Within DFT (r2SCAN), La₆NbO₁₂ (space group R3̄) is found to have a formation energy from the elements of -3.5 eV per atom.

KSrSiTe₃ (space group P2₁/c) was studied in DFT (r2SCAN), where its formation energy from the elements equals -1.1 eV per atom.

Within DFT (r2SCAN), Li₂MnTe₂ (space group P3̄m1) is found to have a formation energy from the elements of -0.9 eV per atom.

InAlCl4 (space group Pnma) was studied in DFT (r2SCAN), where its formation energy from the elements equals -1.6 eV per atom.

Within rev-vdW-DF2, Sc2RhTe6 (space group P-31m) is found to have a formation energy from the elements of -0.7 eV per atom.

garnet-type Mn₃Al₂Ge₃O₁₂ was studied in r²SCAN+U, where its formation energy from the elements equals -2.4 eV per atom.

Within DFT (r2SCAN), YCu2ScS4 (space group P2/m) is found to have a formation energy from the elements of -1.6 eV per atom.

Ag₂₄RuSb₇O₃₂ (space group C2) was studied in DFT (r2SCAN), where its formation energy from the elements equals -0.7 eV per atom.

YHfNbO₆ (space group P2/c) was studied in DFT (r2SCAN), where its formation energy from the elements equals -3.5 eV per atom.

Pt₄Ge₈P (space group P4mm) was studied in DFT (r2SCAN), where its formation energy from the elements equals -0.1 eV per atom.

Within DFT (r2SCAN), molybdenum iron boride (space group P4/mbm) is found to have a formation energy from the elements of -0.5 eV per atom.

Within hybrid DFT (HSE06), LiGeSi7 (space group P-43m) is found to have a formation energy from the elements of 0.1 eV per atom.

Within DFT (r2SCAN), LiMg₂AlO₄ (space group Cmmm) is found to have a formation energy from the elements of -3.0 eV per atom.

Within DFT (r2SCAN), LaBiO₄ (space group P2₁/c) is found to have a formation energy from the elements of -2.2 eV per atom.

K2PdTe2 (space group Immm) was studied in r²SCAN+rVV10, where its formation energy from the elements equals -0.9 eV per atom.

Within DFT (r2SCAN), Sn2NbO4 (space group P42/m) is found to have a formation energy from the elements of -2.0 eV per atom.

Within DFT (PBEsol), BaCe₄O₆ (space group Cmcm) is found to have a formation energy from the elements of -3.0 eV per atom.

Ti₄CuC₃ (space group P6₃/mmc) (nonmagnetic calculation) was studied in DFT (r2SCAN), where its formation energy from the elements equals -0.7 eV per atom.

Within DFT (r2SCAN), SmIrSe₃ (space group Pnma) is found to have a formation energy from the elements of -1.2 eV per atom.

Within DFT (r2SCAN), ScZr3O (space group Pm-3m) is found to have a formation energy from the elements of -1.2 eV per atom.

Within DFT (r2SCAN), Y₅Ru₃ (space group P4/mmm) is found to have a formation energy from the elements of -0.3 eV per atom.

Rb₂HfO₂(O₂) (space group C2/c) was studied in DFT (r2SCAN), where its formation energy from the elements equals -2.4 eV per atom.

Sr7Si21N32 (space group Pm) was studied in DFT (r2SCAN), where its formation energy from the elements equals -1.3 eV per atom.

Sc₂NiRu (space group Fm3̄m) was studied in DFT (r2SCAN), where its formation energy from the elements equals -0.6 eV per atom.

PbBiO₂(IO₃) (space group Aem2) was studied in r²SCAN+rVV10, where its formation energy from the elements equals -0.8 eV per atom.

Sc₃SiB₅ (space group Imma) was studied in DFT (r2SCAN), where its formation energy from the elements equals -0.8 eV per atom.

CuBS₂ (space group Pna2₁) was studied in DFT (r2SCAN), where its formation energy from the elements equals -0.4 eV per atom.

Ru₃Pt₂ (space group R3̄m) was studied in DFT (r2SCAN), where its formation energy from the elements equals 0.0 eV per atom.

Within DFT (r2SCAN), Ca12Hf5GeO24 (space group P2/m) is found to have a formation energy from the elements of -3.4 eV per atom.

1T-TiSe2 (space group P-3m1) was studied in r²SCAN+D4, where its formation energy from the elements equals -1.3 eV per atom.

Within r²SCAN+rVV10, CsHf₆Te₂Se₂ (space group P4̄m2) is found to have a formation energy from the elements of -0.9 eV per atom.

Ir₃Si₂ (space group P6̄m2) was studied in DFT (r2SCAN), where its formation energy from the elements equals -0.2 eV per atom.